{"formula": "HgCdAl4Te8", "sg": "#5", "case": "carriers: holes", "xc": "HSE06 with spin-orbit coupling where it matters, at 300 K", "valence-band DOS effective mass md* from HSE06 [m0]": 0.40}
{"formula": "CuAl5O9", "sg": "#150", "case": "neutral vacancy on the O sublattice (V_O)", "xc": "r2SCAN meta-GGA", "change in net magnetic moment per vacancy [μB]": -2}
{"formula": "LiPd4GeSi (112) surface", "sg": "#123", "xc": "RPBE", "O adsorption energy (RPBE) [eV]": 0.22, "CO adsorption energy (RPBE) [eV]": -0.90, "relative adsorption energy Ead(O) − Ead(CO) at the RPBE level [eV]": 1.12}
{"formula": "HfTa2C3", "sg": "P-3m1", "xc": "r2SCAN meta-GGA", "net magnetization [μB per atom]": 0.00}
{"formula": "CoNi3P8", "sg": "R-3", "xc": "r2SCAN meta-GGA", "net magnetization [μB per atom]": 0.00}
{"formula": "NaCu3Sn2O6", "sg": "#12", "xc": "r2SCAN meta-GGA", "E_form [eV atom⁻¹]": -1.36}
{"formula": "LiMg2Ni3Al2", "sg": "#123", "xc": "r2SCAN meta-GGA", "atomic volume [Å^3/atom]": 14.3}
{"formula": "AcGe3", "sg": "#166", "xc": "r2SCAN meta-GGA", "calculated density [g/cc]": 7.79, "decomposition energy (negative if stable) [meV per atom]": 118, "atomisation energy per atom [eV atom⁻¹]": 4.20, "N(EF) [per eV per atom]": 0.45}
{"formula": "Cs2MgSnSe4", "sg": "#121", "xc": "r2SCAN+rVV10", "E_form [eV atom⁻¹]": -1.19}
{"formula": "GdBi8Ge7SbTe19", "sg": "#8", "xc": "r2SCAN+rVV10", "calculated band gap [eV]": 0.90}
{"formula": "Ti2Mo2Ru", "sg": "R-3m", "xc": "r2SCAN meta-GGA", "mean energy for a set of vacant lattice sites [eV]": 3.21}
{"formula": "SrCaZr2O6", "sg": "#148", "xc": "HSE06 hybrid DFT", "calculated smallest direct band-gap energy Eg,dir [eV]": 6.49}
{"formula": "Zr4ON3", "sg": "#221", "xc": "DFT (PBEsol)", "atomic volume [Å^3/atom]": 11.8}
{"formula": "GaAs", "sg": "#62", "xc": "vdW-DF3-opt2", "net magnetization [μB per atom]": 0.00}
{"formula": "YCu2ScS4 (10-2) surface", "sg": "#10", "xc": "r2SCAN meta-GGA", "surface energy γ [J m⁻²]": 0.48}
{"formula": "TiWPd6", "sg": "#123", "xc": "r2SCAN meta-GGA", "atomic volume [Å^3/atom]": 14.8}
{"formula": "Cd2As2Te", "sg": "#17", "xc": "r2SCAN meta-GGA", "atomic volume [Å^3/atom]": 30.6}
{"formula": "chalcopyrite MgSnAs2", "xc": "r2SCAN meta-GGA", "compression modulus [GPa]": 53}
{"formula": "CdSb2O4", "sg": "P42/mbc", "case": "carriers: electrons", "xc": "HSE06 hybrid DFT", "smallest principal electron effective mass (HSE06) [m0]": 0.85, "HSE06 conduction-band effective mass in the heavy-mass direction [m0]": 0.87, "assured HSE06 electron DOS effective mass [m0]": 0.81, "Nv*K* (electrons, HSE06)": 0.9, "assured electron complexity factor (HSE06)": 0.9, "minimum vertical separation between the two lowest conduction bands near the CBM (HSE06) [eV]": 0.27}
{"formula": "K3Bi3SnS8", "sg": "#166", "xc": "r2SCAN+rVV10", "net magnetization [μB per atom]": 0.00}
{"formula": "AcAlN2", "sg": "#14", "xc": "r2SCAN meta-GGA", "net magnetization [μB per atom]": 0.00}
{"formula": "Sn2SbTe", "sg": "#160", "xc": "r2SCAN+rVV10", "net magnetization [μB per atom]": 0.00}
{"formula": "PbLa7GaAl7O24", "sg": "#1", "xc": "r2SCANh", "calculated band gap [eV]": 1.76}
{"formula": "Cs2Th2O5", "sg": "#12", "xc": "r2SCAN meta-GGA", "calculated density [g/cc]": 6.78, "decomposition energy (negative if stable) [meV per atom]": 75, "atomisation energy per atom [eV atom⁻¹]": 6.17}